Computed values

crystal, symmetry, system, method, remark, enthalpy of formation [eV atom⁻¹], measured
CoPt3Ni2Cu2Al8, #107, -, GAM, doubtful: it includes the strain energy of another functional's geometry, -0.57, -
MgScRhPd, #216, -, PBEsol, -, -0.80, -
B2 iron monosilicide, -, -, rMS-RPBEl, doubtful: it includes the strain energy of another functional's geometry, -0.49, "FeSi (P213): formation enthalpy = -80.4 kJ/mol, or -0.417 eV/atom (298 K)"
Si2GeSn, #10, -, HSE06, doubtful: it includes the strain energy of another functional's geometry, 0.15, -
monazite-type lanthanum orthovanadate, -, -, SCAN+rVV10, doubtful: it includes the strain energy of another functional's geometry, -3.39, -
Lu3Au5, #189, -, OFR2, -, -0.81, -
Nb3MoWAl, #8, -, HSE06, -, -0.08, -
Ba2PbBr3I3, #189, -, r²SCAN-L, -, -1.93, -
HgTeSe2, #12, -, PET-OMat-S (machine-learned potential), doubtful: it includes the strain energy of another functional's geometry, -0.07, -
Zn4CdIn3Ga4, #107, -, HSE06, doubtful: it includes the strain energy of another functional's geometry, 0.07, -
RuRh5Al6, Immm, -, r²SCAN, -, -1.14, -
Li2TlAsSeS3, Cm, -, SevenNet-0 (machine-learned potential), doubtful: it relaxed to a cell whose proportions differ from the given one's by over 8%, -0.63, -
Mg3Y3LuCo2, #6, -, optB88-vdW, doubtful: it includes the strain energy of another functional's geometry, -0.20, -
TiMo7N8, P-6m2, -, SCAN+rVV10, doubtful: it includes the strain energy of another functional's geometry, -0.71, -
TaPt2SSe5, #8, "2D slab, layer count 1", r²SCAN+D3(BJ), -, -0.44, -
Ta5Re6Si, #65, -, N12, -, -0.35, -